Calculated properties

With MACE-MPA-0 (machine-learned potential), we obtain for BaO$_7$Sb$_2$Sr [#38] an E$_f$ of -2.1 eV/atom.

Calculations on Fr2KCl3 [P-3m1] with HSE06 yield an E$_f$ of -2.0 eV/atom.

With r2SCAN, we obtain for BiGaO3 [Pcca] an E$_f$ of -1.7 eV/atom.

Calculations on Cu$_2$GaNiSc$_4$ [#166] with r2SCAN yield an E$_f$ of -0.5 eV/atom.

With SCAN, we obtain for Na3LiMn2Br4Cl4 [Pm] (remark: doubtful: it includes the strain energy of another functional's geometry) an E$_f$ of -1.8 eV/atom.

Calculations on KMnVF6 [P312] with r2SCAN yield an E$_f$ of -3.1 eV/atom.

Calculations on BaSbP2 [C2/m] with LAK (remark: doubtful: it includes the strain energy of another functional's geometry) yield an E$_f$ of -0.7 eV/atom.

Calculations on CoCu$_4$Pb$_2$Se$_8$Zn [#38] with PBEsol yield an E$_f$ of -0.2 eV/atom.

Calculations on Br$_4$InK$_3$ [#139] with r2SCAN yield an E$_f$ of -1.8 eV/atom.

Calculations on Cd3Zn2SeTe4 [R3m] with HSE06 yield an E$_f$ of -0.6 eV/atom.

Calculations on HP2-S$_2$Si with MACE-MPA-0+D3(BJ) (machine-learned potential) yield an E$_f$ of -0.8 eV/atom. As measured, S2Si (Ibam) has a formation enthalpy of -250.6 kJ/mol, or -0.8658 eV/atom (298 K).

With r2SCAN, we obtain for Al$_6$La$_2$Pd [#164] an E$_f$ of -0.5 eV/atom.